First-principles data

compound	space group	system	method	remark	result
In3AsSb2	P-3m1	-	DFT-r2SCAN	-	formation energy -0.08 eV per atom
monoclinic NbZn intermetallic	P21/m	-	PET-MAD-S 1.6 (machine-learned potential)	-	lowest optical phonon at the zone centre (negative if imaginary) 104.5 cm⁻¹
tetragonal Ag3IrAu2 intermetallic	P4/mmm	-	DFT-r2SCAN	-	formation energy 0.16 eV per atom
hexagonal titanium palladium indium carbide Ti4PdInC2	P-6m2	-	DFT-HSE06	-	volume 13.9 Å³ per atom
rhombohedral gallium zinc germanide GaZn2Ge	R3m	at the lattice parameters of GaAl2Ge	HISS	-	calculated band gap 0.00 eV
Hg4SSeTe2	P3m1	-	SevenNet-l3i5 (machine-learned potential)	-	volume 32.9 Å³ per atom
cubic NbCoCu4 intermetallic	F-43m	-	DFT-PBEsol	-	volume 12.1 Å³ per atom
orthorhombic barium palladium copper phosphide Ba2PdCuP2	Amm2	-	DFT-PBEsol	doubtful	density of states within about 0.4 eV of the Fermi level 0.336 states/eV per atom